r2SCAN meta-GGA predicts that BeCs2MoO4 in F-43m, #216 has a magnetic moment per atom of 0.00 Bohr magnetons per atom. r2SCAN meta-GGA gives foordite (tin niobate) a shear modulus of 59 GPa and an E of 150 GPa. r2SCAN meta-GGA gives Ga7Ge2 in Fmm2, #42 a V/N of 20.3 Å³ per atom. r2SCAN+rVV10 gives Au2ISb in C2/m, #12 a D_calc of 9.68 g/cm3, a ΔE vs. competing phases of 51 meV/atom, a cohesive energy of the solid of 3.05 eV per atom and a DOS at E_F of 0.20 per eV per atom. r2SCAN+rVV10 gives As2Mn5Pt in Pmm2, #25 a ΔH_f of -0.44 eV per atom. r2SCAN meta-GGA gives ordered AgGa0.5Al0.5Te2 in I-4, #82 a ΔH_f of -0.39 eV per atom. isotropic Eliashberg theory in r2SCAN gives ZrTi2Co in Cmcm a superconducting critical temperature T_c (isotropic Migdal–Eliashberg, r2SCAN) of 10.5 K. r2SCAN meta-GGA gives BaTi2Se5 in P21/m a ΔH_f of -1.53 eV per atom. r2SCAN meta-GGA gives MgNpO6Ru in P21, #4 a D_calc of 7.04 g/cm3, a ΔE vs. competing phases of 32 meV/atom and a cohesive energy of the solid of 5.66 eV per atom. r2SCAN meta-GGA gives CdF4K4S in I4/mmm, #139 a D_calc of 3.23 g/cm3, a ΔE vs. competing phases of 75 meV/atom and a cohesive energy of the solid of 3.52 eV per atom. r2SCAN meta-GGA predicts that CrLaMoN4 in Imm2, #44 has a V/N of 12.3 Å³ per atom. r2SCAN meta-GGA predicts that dimagnesium titanate (Mg2TiO4) in P-3, #147 has a magnetic moment per atom of 0.00 Bohr magnetons per atom. r2SCAN meta-GGA gives PtAlNbO6 in Pna21 a ΔH_f of -2.15 eV per atom. r2SCAN meta-GGA gives Ca4O5V in C2/m, #12 a maximum on-site magnetic moment of 2.22 μ_B, a spontaneous magnetization of 0.00 T and an energy advantage of parallel spin alignment over the best alternative arrangement of -72 meV per magnetic atom. diffusion Monte Carlo on cohesion (with LDA's fixed nodes, against r2SCAN) predicts that chalcopyrite magnesium silicon arsenide in I-42d, #122 has a cohesive energy correction ΔE_coh from diffusion quantum Monte Carlo of -0.03 eV per atom. r2SCAN meta-GGA predicts that Ca2Cu2Te3 in C2/m has a magnetic moment per atom of 0.00 Bohr magnetons per atom.